compound  system  method  remark  infrared intensity (per cell, field normal to the surface) [km/mol]
otherwise H-covered Si(110)  band of the Si-H stretch of SiH bonded to three Si (2 modes per cell) at the reacting site after the step Ga(CH3)3(g) → Ga(CH3)2* + CH3* (at two bonded surface atoms (bare Si and bare Si)), 1.3 nm² cell  r²SCAN+rVV10  not checked against measurements; the product may have lower forms  20
α-cristobalite SiO2(101) with 4.9 single silanols per nm²  band of the O-H stretch of OH bonded to Zr (one mode per cell) at the reacting site after the step Zr-O-H* + Hf(NMe2)4 → Zr-O-Hf(NMe2)3* + HNMe2 (earlier: ZrCl4 binds at O-H and loses Cl as HCl, then H2O replaces the grafted group's Cl with OH, releasing HCl (three times)), 1.6 nm² cell  rev-vdW-DF2  not checked against measurements; the product may have lower forms  13
hydroxylated m-HfO2(-111) with 2.3 terminal and 2.3 bridging OH groups per nm²  band of the Hf-O stretch of O bonded to Hf and Mo (mixed with the antisymmetric Hf-O stretch of O bonded to three Hf and Mo; Mo-O stretch of O bonded to three Hf and Mo; one mode per cell) at the reacting site before the step O-H* + O-MoO2Cl* → (O)2MoO2* + HCl (earlier: MoO2Cl2 binds at O-H and loses Cl as HCl), lateral cell size 1.3 nm²  r²SCAN+rVV10  not checked against measurements; other bonds also changed, which the equation doesn't show  7.5
β-Si3N4(0001) with 6.0 NH2/nm² and 6.0 NH/nm²  band of the C-N stretch of N bonded to C and Mo (mixed with the Mo-N stretch of N bonded to C and Mo; the higher in wavenumber of 2 such; one mode per cell) at the reacting site after the step N-H* + Mo(NtBu)2(NMe2)2 → N-Mo(NtBu)2(NMe2)* + HNMe2, lateral cell size 1.5 nm²  r²SCAN+rVV10  not checked against measurements; the product may have lower forms  54
amorphous InGaZnO4 with 6.9 OH per nm²  band of the O-H stretch of OH bonded to Ga and Si (one mode per cell) at the reacting site after the step O-SiH2(NHtBu)* + H2O → O-SiH2(OH)* + tBuNH2 (earlier: SiH2(NHtBu)2 binds at O-H and loses NHtBu as tBuNH2), 1.2 nm² cell  GGA-PBEsol  not checked against measurements; one small patch, and a learned potential made the glass; the product may have lower forms  37